DFT results

CaNi₂Si (P6₃/mmc), r2SCAN structure; GGA-PBEsol; product ρλ of resistivity and mean free path (constant mean free path, along a) 7.23 ×10⁻¹⁶ Ω m²; product ρλ of resistivity and mean free path (constant mean free path, along c) 34.1 ×10⁻¹⁶ Ω m²; product ρλ of resistivity and mean free path (constant mean free path, from the conductivity's mean over directions) 9.80 ×10⁻¹⁶ Ω m²
wurtzite AlN doped with 33.3% Nd on the cation sites, stress-free, one quasi-random Al32Nd16N48 cell; r²SCAN (remark: not checked against measurements); lattice constant a 3.373 Å; lattice constant c 5.345 Å
an adlayer of acac on Al/Sc-terminated Al3Sc(111), 2.03 nm² cell, acac: acetylacetonate; rev-vdW-DF2 (remark: the surface itself rearranges; at best metastable in rev-vdW-DF2; may be far too high, as forms that rebuild the surface were set aside); work function (4.4 per nm²) 2.73 eV
an isolated pair of neutral Rh and In atoms, lowest electronic state found, relative to the separate atoms; scalar-relativistic Hartree-Fock (remark: not checked against measurements); interaction energy (0.8 Å apart) 608.5 eV; interaction energy (0.9 Å apart) 378.8 eV; interaction energy (1 Å apart) 245.6 eV; interaction energy (1.1 Å apart) 161.8 eV; interaction energy (1.2 Å apart) 107.1 eV; interaction energy (1.3 Å apart) 71.35 eV
(21-30) 180° domain wall in wurtzite Al₀.₅₀₀Ga₀.₅₀₀N, an IDB* with a kink every 2½ cells, whose step moves those kinks, one random arrangement of 216 sites; r2SCAN+rVV10 (remark: not checked against measurements); wall energy 348 mJ/m²
hydrogen-terminated silicon (111) with one Si-H bond per top-layer atom, etch step (*Si)Si(OH)3 + H2O(g) → *SiH + Si(OH)4(g) (H2O breaking the last Si-Si back bond; once the site has reacted with 2 H2O), 1.15 nm² cell; RPBE//r2SCAN+rVV10 (remark: r2SCAN+rVV10 missed its lab check on barriers; may include the relief of strain in an etched pit); reverse barrier (from the adsorbed products) 2.81 eV
9-cation-layer rutile (P42/mnm) TiO₂(001) slab in vacuum, bare; r2SCAN+rVV10 (remark: not checked against measurements; these methods wrongly put other TiO2 phases below rutile); energy relative to the bulk rutile (P42/mnm) phase 534.2 meV per cation
hydrogenated amorphous silicon nitride (SiN:H) with 20% H (modelled as Si44N62H26), reaction Si-N + H2S → Si-SH + H-N of one molecule with one Si-N bond, at one 1.79 Å bond picked for a low transition state, with the attacked Si bonded to 1 H and 3 N, and the leaving N to 1 H and 2 Si at angles of 119° and 126° to the bond; r2SCAN+rVV10 (remark: the glass is a bond-switching model); calculated gap of the cell at Γ (before the molecule comes) 4.42 eV; calculated gap of the cell at Γ (with the molecule beside it, before it reacts) 4.34 eV; calculated gap of the cell at Γ (at the transition state) 4.20 eV; calculated gap of the cell at Γ (in the product) 4.37 eV
monolayer of MoS2, then modified (added O: 0.7 per nm²), recoil ejection of SO from the surface, kick along the outward normal to the group SO as a whole, which has 3 S-Mo bonds to the surface and whose S lies 1.47 Å below the highest atom, 1.40 nm² cell at 0 K, one trajectory after a recoil of 4.398 eV; r2SCAN molecular dynamics; gain in potential energy (at 14 fs) 1.60 eV; gain in potential energy (at 34.02 fs) 3.55 eV; gain in potential energy (at 91.02 fs) 3.95 eV; gain in potential energy (at 151.01 fs) 3.67 eV
MeCHO adsorbed on dried amorphous SiO2, with strained, exposed Si and 1.4 free OH per nm², coverage 0.69 per nm², intact; r2SCAN+rVV10 (remark: one small patch, and a learned potential made the glass; the surface is metastable, as it has a lower form; at best metastable, as a reacted form is lower in r2SCAN+rVV10); shortest bond from adsorbate O to surface Si 1.84 Å; largest change in C-O bond length on adsorption 0.035 Å; largest change in C-C bond length on adsorption -0.034 Å; largest change in C-H bond length on adsorption 0.017 Å
gaseous MoCp2(OH)⁻, singlet, anion of: bis(cyclopentadienyl)(hydroxo)molybdenum; ωB97X-D3(BJ); Hirshfeld charge on the Mo atom 0.39 e; Hirshfeld charge on each cyclopentadienyl ligand -0.51 e; Hirshfeld charge on the hydroxo ligand -0.37 e
bare WC(0001), ending in W, bis(ethylcyclopentadienyl)ruthenium adsorbed, 0.88 nm² cell; transition-state theory on rev-vdW-DF2//r2SCAN+rVV10 (remark: not checked against measurements; crowded by its periodic images; the adsorbed molecule has a nearly broken bond); Arrhenius activation energy of molecular desorption (250 °C) 3.20 eV; log10 of the rate constant of molecular desorption in s⁻¹ (150 °C) -19.3; log10 of the rate constant of molecular desorption in s⁻¹ (250 °C) -12.0; log10 of the rate constant of molecular desorption in s⁻¹ (350 °C) -7.0; log10 of the rate constant of molecular desorption in s⁻¹ (450 °C) -3.5
CH₃NCCH₂ on Al/Ni-terminated NiAl(110); r2SCAN+rVV10//rev-vdW-DF2 (remark: the same calculation in rev-vdW-DF2 missed its lab check on binding energies); harmonic free energy of adsorption at 10 Pa (200 °C) -0.74 eV; harmonic free energy of adsorption at 10 Pa (300 °C) -0.44 eV; harmonic free energy of adsorption at 10 Pa (400 °C) -0.15 eV
amorphous Si₃N₄ (4.3 NH₂ and 4.3 NH per nm²) with MoO₂Br₂ chemisorbed at a surface N-H site as N-MoO₂Br* after loss of HBr, reaction MoO2Br* + H2 → MoHOBr(OH)*, 1.16 nm² cell, gas at 10 Pa; transition-state theory on optB88-vdW//r2SCAN+rVV10 (remark: not checked against measurements; a lower path may exist; its edge-sharing tetrahedra may be unusually reactive; one patch of a glass that a learned potential made; the precursor's own reaction is doubtful; the slab has a lower form; with estimated vibrations); log10 of the rate constant of the reaction from the adsorbed state in s⁻¹ (250 °C) -9.9
reaction Ru(C2H5)Cp(CO)2* → Ru(CH3CH)Cp(CO)2* + H* on Ru(0001) precovered with 3.8 NH per nm², 1.59 nm² cell; rev-vdW-DF2; C-H distance in the transition state (breaking bond) 1.48 Å; magnitude of the transition state's imaginary frequency (rigid slab) 777 cm-1; net Bader charge on the adsorbate in the transition state -0.98 e; zero-point correction to the forward barrier -0.17 eV
the reaction Mo(CH2CHCCH2)* → Mo* + CH2CHCCH2* on Mo(110); rev-vdW-DF2 (remark: this method missed its lab check; a bond is so stretched that an adsorbate may be little more than its pieces); activation barrier from the adsorbed reactant 0.26 eV